According to r²SCAN, GdAuGe (P6₃mc, #186) has a ΔHf of -0.88 eV/atom.

At the r2SCAN+rVV10 level, C₂H₇N₄SBr (P1̄, #2) shows a ΔHf of -0.31 eV/atom.

According to r²SCAN, Co₂Zn (C2/m, #12) has a ΔHf of 0.04 eV/atom.

At the r²SCAN level, Ba₃MgIn₂ (P4/mmm, #123) shows a ΔHf of -0.37 eV/atom.

According to r²SCAN, V₂Cr₂Al (C2/m, #12) has a ΔHf of -0.07 eV/atom.

At the r²SCAN level, YMg6Cu6 (Immm) shows a ΔHf of -0.10 eV/atom.

According to r²SCAN, ScAsO₄ (Cmcm, #63) has a ΔHf of -2.43 eV/atom.

According to r²SCAN, Sr2ZnSn2 (C2/m) has a ΔHf of -0.65 eV/atom.

According to r²SCAN, BaMgRuIn₂ (P4/mmm, #123) has a ΔHf of -0.34 eV/atom.

According to r²SCAN, ZrMnNi (Imma, #74) has a ΔHf of -0.32 eV/atom.

At the r²SCAN level, CaFeIrSi₂ (I4̄m2, #119) shows a ΔHf of -0.68 eV/atom.

According to r²SCAN, BaCu₄P₁₀ (R3m, #160) has a ΔHf of -0.34 eV/atom.